Calculated properties

compound & space group & functional & remark & result \\
\hline
Hf₃FeB₇ & Cmcm & DFT (r2SCAN) & - & states at the Fermi level 0.27 per eV per atom \\
SrLaPd & Cmcm & r²SCAN+rVV10 & metallic, and in good metals electrons carry most of the heat & bulk over shear modulus 2.61; longitudinal sound speed 2.92 km/s; transverse sound speed 1.47 km/s; mean sound speed 1.65 km/s; Debye temperature 151 K; minimum lattice thermal conductivity 0.31 W/(m K) \\